DFT results

DFT (r2SCAN) gives the orthorhombic As2Ca(001) surface [Pnma] (5.2 Å film) a surface energy per unit area of 0.72 J m-2.

MACE-MPA-0 (machine-learned potential) predicts that the (110) surface of K2Pd2CoS4 [Fmmm] (10.5 Å film) has a surface energy per unit area of 0.61 J m-2.

DFT (r2SCAN) predicts that the tetragonal PdV(110) surface [P4/mmm] (5.6 Å film) has a surface energy per unit area of 2.36 J m-2.

DFT-PBEsol predicts that the trigonal CaF6GaLi(11-20) surface [P312] (7.6 Å film) has a surface energy per unit area of 0.66 J m-2.

vdW-DF2 gives the monoclinic Ag8MgSn2(110) surface [C2/m] (11.8 Å film) (remark: doubtful: it includes the strain energy of another functional's geometry) a surface energy per unit area of 0.57 J m-2.

DFT (r2SCAN) gives the monoclinic BaN4WZr(100) surface [P21/m] (10.9 Å film) a surface energy per unit area of 0.99 J m-2.

HISS predicts that the tetragonal AlAu5Zn4(110) surface [P4/mmm] (4.5 Å film) (remark: doubtful: it includes the strain energy of another functional's geometry) has a surface energy per unit area of 0.80 J m-2.

WC predicts that the tetragonal GaI5Rb4(100) surface [I4] (16.9 Å film) (remark: doubtful: it includes the strain energy of another functional's geometry) has a surface energy per unit area of 0.13 J m-2.

DFT (r2SCAN) gives the hexagonal Fe3Si(0001) surface [P63/mmc] (6.1 Å film) (remark: doubtful) a surface energy per unit area of 1.88 J m-2.

DFT (LDA) predicts that the MoSi2-type Al2Os(001) surface (8.3 Å film) (remark: doubtful: it includes the strain energy of another functional's geometry) has a surface energy per unit area of 2.35 J m-2.

r²SCAN+SOC gives the (11-20) surface of Sr2CuSi [R3m] (6.2 Å film) (remark: doubtful: it includes the strain energy of another functional's geometry) a surface energy per unit area of 0.72 J m-2.

DFT (LDA) predicts that the monoclinic Cr3O8Zn2(100) surface [C2/m] (9.5 Å film) (remark: doubtful: it includes the strain energy of another functional's geometry) has a surface energy per unit area of 0.69 J m-2.

DFT (r2SCAN) predicts that the (11-20) surface of Ge3Si2C [P3m1] (3.7 Å film) (remark: doubtful: it includes the strain energy of another functional's geometry) has a surface energy per unit area of 0.75 J m-2.

DFT-PBEsol gives the (110) surface of TiTaMoIr [F-43m] (6.6 Å film) a surface energy per unit area of 3.00 J m-2.

SevenNet-l3i5 (machine-learned potential) gives the tetragonal Mg2O3Zn(001) surface [P4/nmm] (12.7 Å film) a surface energy per unit area of 0.61 J m-2.

DFT (r2SCAN) gives the hexagonal GaMg2(10-11) surface [P63/mmc] (10.6 Å film) a surface energy per unit area of 0.63 J m-2.

PET-MAD-S 1.6 (machine-learned potential) gives the orthorhombic B2NP(100) surface [Pmn21] (4.3 Å film) a surface energy per unit area of 0.78 J m-2.

HISS gives the tetragonal CaO4W(100) surface [I41/amd] (11.0 Å film) (remark: doubtful: it includes the strain energy of another functional's geometry) a surface energy per unit area of 0.38 J m-2.

r²SCAN+rVV10 predicts that the hexagonal CsS2Sc(11-20) surface [P63/mmc] (5.7 Å film) has a surface energy per unit area of 0.66 J m-2.

hybrid DFT (HSE06) gives the monoclinic Pt5Ta(100) surface [C2/m] (12.6 Å film) (remark: doubtful: it includes the strain energy of another functional's geometry) a surface energy per unit area of 2.11 J m-2.

DFT-PBEsol gives the orthorhombic HNSr(100) surface [Cmcm] (12.9 Å film) a surface energy per unit area of 0.45 J m-2.

DFT (r2SCAN) gives the monoclinic AuCs2CuSe2(010) surface [C2/m] (10.8 Å film) a surface energy per unit area of 0.27 J m-2.

DFT-PBEsol predicts that the (100) surface of Ag2GaAl6 [C2/m] (8.5 Å film) has a surface energy per unit area of 1.07 J m-2.

DFT-PBEsol gives the tetragonal InZnZr2(110) surface [P4/mmm] (8.6 Å film) a surface energy per unit area of 1.55 J m-2.

DFT-PBEsol gives the orthorhombic MoNbSi(001) surface [Pnma] (4.0 Å film) a surface energy per unit area of 2.69 J m-2.

DFT-PBEsol gives the monoclinic BeLiN(001) surface [P21/c] (4.7 Å film) a surface energy per unit area of 2.58 J m-2.

DFT (r2SCAN) predicts that the (11-20) surface of BaPtGa2 [R-3m] (4.3 Å film) has a surface energy per unit area of 0.76 J m-2.

HISS gives the orthorhombic BaBiCdPSr(100) surface [Cmc21] (9.2 Å film) (remark: doubtful: it includes the strain energy of another functional's geometry) a surface energy per unit area of 0.66 J m-2.

PET-OMat-S (machine-learned potential) predicts that the tetragonal AsSbSc2(110) surface [P4/mmm] (11.2 Å film) has a surface energy per unit area of 0.49 J m-2.

MACE-MPA-0 (machine-learned potential) gives the (001) surface of In2HfCl2Br4 [C2/m] (6.0 Å film) a surface energy per unit area of 0.02 J m-2.

DFT-PBEsol predicts that the tetragonal MnNi3(100) surface [I4/mmm] (3.5 Å film) has a surface energy per unit area of 2.60 J m-2.

PET-OMat-S (machine-learned potential) gives the rhombohedral BaGe2Ni(11-20) surface [R-3m] (8.1 Å film) a surface energy per unit area of 0.60 J m-2.